Simulation summary

A Ga atom (bonded to 5 O; 3.14 Å from the defect) at an O vacancy holding two H (charge 0; as two H on metals; the missing O was bonded to 1 Ga and 2 Zn; nearest metals Zn at 1.5 Å, Zn at 2.7 Å, Zn at 2.8 Å, Zn at 3.5 Å and Ga at 3.5 Å) in amorphous InGaZnO4 was studied in LAK on r2SCAN geometries (remark: such values missed their lab check; a learned potential made the glass; the structure isn't a minimum in HSE06; includes a lasting rearrangement of the glass), where its quadrupole coupling C_Q of ⁷¹Ga equals -13.5 MHz. Within optB88-vdW//r2SCAN+rVV10, tetrakis(dimethylamido)hafnium adsorbed on a full inhibitor layer of butylamine (bound by BuNH2 → C4H10N* + ½ H2; 2.5 per nm²) on bare Ru(0001) surface (supercell area of 1.57 nm²) (remark: not checked against measurements) is found to have a molecular adsorption energy (negative if bound) of -1.22 eV. Within transition-state theory on RPBE//r2SCAN+rVV10, the reaction O-Si(SiCl3)Cl2* + H2O → O-Si(SiCl3)Cl(OH)* + HCl (co-reactant's ligand exchange; following O-H* + Si2Cl6 → O-Si(SiCl3)Cl2* + HCl; the grafted Si is bonded to one O of the surface; SiCl3 = trichlorosilyl) on OH-terminated amorphous SiO2 (4.1 OH/nm²) (surface supercell of 1.45 nm²) (remark: r2SCAN+rVV10 missed its lab check on barriers; a higher saddle may lie on the way; one patch of a glass that a learned potential made) is found to have a log10 of the rate of crossing the barrier in s⁻¹ (from the gas at 1 Torr, per free site, 100 °C) of -5.7, a log10 of the rate of crossing the barrier in s⁻¹ (from the gas at 1 Torr, per free site, 200 °C) of -4.3, a log10 of the rate of crossing the barrier in s⁻¹ (from the gas at 1 Torr, per free site, 300 °C) of -3.4, a log10 of the rate of crossing the barrier in s⁻¹ (from the gas at 1 Torr, per free site, 400 °C) of -2.8 and a log10 of the rate constant of crossing the barrier in s⁻¹ (from the adsorbed state, 100 °C) of 3.1. Within PW6B95-D3(BJ)//ωB97X-D3(BJ), gaseous MoI4 (remark: the singlet is spin-contaminated, so the true gap may be twice this) is found to have an energy of the singlet relative to the triplet of 30.6 kJ/mol.